DFT results

Compound	Space group	Functional	net magnetic moment μ [μ_B/atom]
Li₅Ba₃Cd₂	P4/mbm	DFT (r2SCAN)	0.0
Al₂SiSe	I4̄2d	r²SCANh	0.0
Cs₃HgI₅	Pbca	r²SCAN+rVV10	0.0
CaSc₃AsSe₃	Pm3̄m	DFT (r2SCAN)	0.0
Ba₃Se₂S	P3̄m1	r²SCAN+rVV10	0.0
Ta4FeGe	P4/mcc	DFT (r2SCAN)	0.0
CuMgVO₄	Cmcm	r²SCAN+U	0.0
AlTi2O5	Cmcm	hybrid DFT (HSE06)	0.0